Simulation summary

Crystal	System	Functional	Remark	Shortest H–Si bond length between adsorbate and surface [Å]	Shortest H–Ta bond length between adsorbate and surface [Å]
additional H atom adsorbed on the Si-terminated (10-12) surface of TaSi2 carrying 13.8 preadsorbed H per nm²	1.53 nm² cell	rev-vdW-DF2	the surface itself rearranges	1.67	1.87